Simulation summary

At the LDA level, CdI2-type ZnBr2 on ZrS2 in antiparallel AbC BaC stacking (stacking notation starts at the bottom, capitals mark anions, common in-plane lattice imposed on the layers) (remark: not checked against measurements) shows an energy relative to AbC AcB stacking of 15.64 meV per unit cell, an interlayer spacing between the facing atomic planes of 3.058 Å, an electrostatic potential step (vacuum above minus below) of 89.0 mV, an interlayer shear mode of rigid layers of 12.0 cm-1 and an interlayer breathing mode of rigid layers of 33.5 cm-1. According to r2SCAN+rVV10, a PtSSe-on-HfS2 heterobilayer at a fractional upper-layer shift of 5/6 of the long unit-cell diagonal from the AbC CbA registry, PtSSe ordered S-Pt-Se bottom to top (in-plane positions lettered from the bottom up, anions as capitals, layers strained to match, AbC AcB corresponds to 1/3) (remark: not checked against measurements) has an energy relative to AbC AcB stacking of 52.51 meV per unit cell, an interlayer spacing between the facing atomic planes of 3.372 Å and an electrostatic potential step (vacuum above minus below) of 737.5 mV.